Calculated properties

compound & space group & case & method & remark & result \\
\hline
SrPbZrTiO$_6$ & P4mm, tetragonal & uniaxially strained by +3% along [001] & GLLB-SC & - & calculated bandgap energy 3.59 eV \\
Pb2TiSnO6 & P4mm & - & DFT (PBEsol) & doubtful & effective mass of electrons 0.77 m_0 \\
ordered Ta$_{0.25}$Nb$_{0.75}$N & C2/m, monoclinic & - & DFT (PBE) & - & calculated bandgap energy 0.00 eV \\
RbGaCuAs$_2$ & P$\bar{4}$m2, tetragonal & P = 4 GPa & WC & doubtful & electronic DOS in a window of about ±0.2 eV centered on the Fermi energy 0.196 states/eV per atom \\
ZrVSi$_4$ & P2, monoclinic & - & r2SCAN meta-GGA & - & crystal density 4.830 g/cc; average nearest-neighbour interatomic distance 2.537 Å; lattice constant a 4.787 Å; b 6.605 Å; c 8.302 Å; conventional-cell β 90.86 ° \\
CoF$_2$ (cobalt difluoride) & - & nanosheet & DFT (PBE) & - & magnetization M 1.00 μ_B/atom \\
ZrSnS2Se2 & P3m1 & -2% uniaxial strain along [1-100] & DFT-LDA & - & atomic volume 22.5 A^3/atom \\
ordered Sr$_{0.5}$Ca$_{0.5}$RuO$_3$ & Imm2, orthorhombic & uniaxially strained by +2% along [100], zero transverse strain & SevenNet-l3i5 (machine-learned potential) & - & strain-induced change in total energy 3.428 meV atom⁻¹; σ$_{uniaxial}$ (tensile > 0) 4.460 GPa \\